* NH₃ on 4H-polytype SiC(0001) whose top Si atoms each carry one H, coverage 1.02 × 10¹⁴ cm⁻², molecular state: CCSD(T)-corrected RPA+rSE//r²SCAN+rVV10 (remark: not checked against measurements) adsorption energy (negative if bound) -0.09 eV